Calculated properties

[r²SCAN] interstitial H near the interface of amorphous Al2O3 on β-Ga2O3(-201), 0.0 Å into the β-Ga2O3 from interface 2, bonded to 1 O at charge +1, bonded to 1 Ga at charge -1 (remark: one site in one model; a metastable level in HSE06; the H stays a proton, with its electrons on the stack's own atoms; its depth differs with its charge; the same calculation in HSE06 missed its lab check): ε(0/-1) above the β-Ga2O3 valence band maximum = 1.99 eV